Calculations on CaGeV2O8 in C2/c, monoclinic with PBE+U yield an a-axis length of 16.10 Å, a b-axis lattice constant of 5.636 Å, a c-axis lattice parameter of 8.540 Å and a cell angle beta (conventional cell) of 121.9 °.
With HSE06@PBE, we obtain for InAlO3 in P63/mmc, hexagonal (under an applied pressure of 4.5 GPa) a calculated VBM–CBM gap of 4.17 eV.